Calculated properties

crystal	space group	system	functional	result
Ag2Cu3Rh	Amm2, No. 38	-	PET-OMat-S (machine-learned potential)	lowest optical phonon at the zone centre (negative if imaginary) 75.40 cm⁻¹
SnCd3Te4	Pm-3m, No. 221	+0.75% [110]/[001] shear strain	GGA-PBEsol	density of states within about 0.2 eV of the Fermi level 0.209 states/eV per atom; energy relative to the unstrained cell 0.068 meV/atom; shear stress 0.147 GPa
Ni6VTa	Pmm2, No. 25	+1.2% biaxial strain parallel to (010)	PET-OMat-S (machine-learned potential)	energy relative to the unstrained cell 3.986 meV/atom; mean in-plane stress, positive in tension 4.496 GPa
InAl3PAs3	P3m1	-	GGA-PBEsol	volume 23.5 Å³ per atom